We ran optB88-vdW on Tl<sub>3</sub>InP<sub>2</sub>Sb<sub>2</sub> (C2, #5) (remark: doubtful: it includes the strain energy of another functional's geometry) and found that its formation energy from the elements is 0.1 eV per atom.
We ran HSE06 on FePt2Cu (P4/mmm) and found that its DOS near E<sub>F</sub> (about ±0.2 eV) is 0.396 states/eV per atom, its spin polarization P close to the Fermi level is -39.03 % and its maximum spin magnetic moment on a single atom is 3.585 Bohr magnetons.
We ran PBEsol on La5Ta2O12 (C2/m) and found that its G<sub>VRH</sub> is 54.98 GPa, its aggregate Young's modulus Y (VRH) is 146.2 GPa, its ν<sub>VRH</sub> is 0.330, its isotropic aggregate V<sub>P</sub> is 5.506 km s⁻¹, its polycrystalline shear wave velocity is 2.773 km s⁻¹ and its Debye temperature (elastic) is 373.2 K.
We ran PET-OMat-S (machine-learned potential) on ordered Mg<sub>0.25</sub>Zn<sub>0.75</sub>Te (P-43m, #215) and found that its maximum zone-centre vibrational frequency of the computational cell is 263.7 cm-1.
When TiPtS2Se2 (P-3m1) is calculated with r2SCAN+D3(BJ) (remark: without LO-TO splitting), the highest-frequency Γ mode without LO–TO splitting is 344 cm-1.
When VSi<sub>4</sub>C<sub>5</sub> (P3m1, #156) is calculated with PET-OMat-S (machine-learned potential), the mean atomic volume is 11 Å³ per atom.
When MgHfZn<sub>2</sub> (Fm-3m, #225) (on the lattice of MgTiZn2) is calculated with TPSS, the DOS near E<sub>F</sub> (about ±0.2 eV) is 0.256 states/eV per atom and the average v<sub>F</sub> is 6.261 10⁵ m/s.
When ZrP<sub>2</sub> (P6/mmm, #191) is calculated with rMS-RPBEl, the theoretical band-gap energy is 0.0 eV.